Computed values

formula	case	method	remark	result
Si(100)-(2×1):H with one H bonded to each Si of every dimer	band of the Si-H stretch of SiH bonded to three Si (4 modes per cell) at the reacting site before the step Si-H* + RuCp2 → Si-Ru(C5H5)* + CpH, A_cell = 1.2 nm²	DFT-PBEsol	-	average length of the stretching bonds 1.506 Å
amorphous SiO2 bearing 2.1 O-bound trimethylsilyl (TMS) groups and 2.1 OH per square nanometer	band of the antisymmetric Si-O stretch of O bonded to two Si (the highest in wavenumber of 3 such; one mode per cell), A_cell = 1.5 nm²	rev-vdW-DF2	one small patch, and a learned potential made the glass	average length of the stretching bonds 1.628 Å
(0001) face of beta-Si3N4 carrying 6.0 NH2 sites and 6.0 NH sites per nm²	band of the C-H stretch of CH3 bonded to N (the higher in wavenumber of 2 such; 2 modes per cell) at the reacting site after the step N-H* + SiMe3(NMe2) → N-SiMe2(NMe2)* + CH4, A_cell = 1.5 nm²	r²SCAN+rVV10	the product may have lower forms	average length of the stretching bonds 1.099 Å; Cartesian force constant of the bonded pair projected onto the bond axis 28.0 eV/Å²